{"compound": "CdI2-type nickel dioxide", "method": "HSE06+D3", "computed Eg [eV]": 2.66}
{"compound": "Sn2Co3Sb", "space_group": "P4/mmm, No. 123", "method": "PBEsol+SOC", "computed Eg [eV]": 0.00}
{"compound": "ordered In0.4Ga0.6P", "space_group": "Cm, No. 8", "system": "-1.2% uniaxial strain along [010]", "method": "GGA-PBEsol", "computed Eg [eV]": 1.08, "measured": "In0.4Ga0.6P (alloy, F-43m): optical gap = 1.85 eV (approximate, 3.5-4 nm film made by ion implantation on GaP(111), optical absorption)"}
{"compound": "Mg2PbCl6", "space_group": "P-31m, No. 162", "system": "+2.25% shear strain between [1-100] and [11-20]", "method": "HSE12s", "computed Eg [eV]": 5.24}